Calculated properties

[r2SCAN meta-GGA] cobalt sulfoantimonide [Pbca, No. 61]: bulk modulus B_0 = 116 GPa
[r2SCAN meta-GGA] La3Ni3Al [Cmcm, No. 63]: bulk modulus B_0 = 64 GPa
[r2SCAN meta-GGA] Ag2BiScSe4 [P2/m]: bulk modulus B_0 = 64 GPa
[r2SCAN meta-GGA] VFeGa [I4mm]: bulk modulus B_0 = 128 GPa